{"formula": "Au", "sg": "Fm-3m", "measured": "plasma energy 8.6 eV (Drude model)", "xc": "DFT (PBE)", "density of states within about 0.2 eV of the Fermi level [states/eV per atom]": 0.285, "mean Fermi velocity [10⁵ m/s]": 13.37, "Drude plasma energy (mean over directions) [eV]": 8.908, "resistivity times mean free path, ρλ (mean over directions) [10⁻¹⁶ Ω m²]": 8.432}
{"formula": "WHfS2Te2", "sg": "P-6m2", "xc": "PBE+D3(BJ)", "density of states within about 0.2 eV of the Fermi level [states/eV per atom]": 0.470}
{"formula": "antifluorite Mg2Pb", "case": "biaxially strained by +1.5% in the (001) plane", "xc": "DFT-LDA", "remark": "doubtful: the k-mesh, or the interpolation on it, may be too coarse", "density of states within about 0.2 eV of the Fermi level [states/eV per atom]": 0.129}
{"formula": "CdSiTe2", "sg": "P-6m2", "case": "in the CdSiSe2 lattice", "xc": "r²SCAN+rVV10", "remark": "doubtful", "density of states within about 0.2 eV of the Fermi level [states/eV per atom]": 0.143}
{"formula": "NbRuO4", "sg": "Cmmm", "case": "biaxially strained by -1% in the (010) plane", "xc": "DFT (PBEsol)", "density of states within about 0.2 eV of the Fermi level [states/eV per atom]": 0.681, "energy relative to the unstrained cell [meV/atom]": 4.923, "mean in-plane stress, positive in tension [GPa]": -6.892}
{"formula": "Pb2RuNbO6", "sg": "P4/mmm", "xc": "DFT (PBE)", "density of states within about 0.2 eV of the Fermi level [states/eV per atom]": 0.280, "spin polarisation near the Fermi level [%]": -50.37, "largest spin moment on one atom [μB]": 0.834}
{"formula": "LiMg2Tl", "sg": "Fm-3m", "xc": "DFT (r2SCAN)", "density of states within about 0.2 eV of the Fermi level [states/eV per atom]": 0.223, "mean Fermi velocity [10⁵ m/s]": 7.047}
{"formula": "Hf4PtSi3", "sg": "Pm", "case": "biaxially strained by +3% in the (001) plane", "xc": "DFT (PBE)", "density of states within about 0.2 eV of the Fermi level [states/eV per atom]": 0.606, "energy relative to the unstrained cell [meV/atom]": 22.73, "mean in-plane stress, positive in tension [GPa]": 6.438}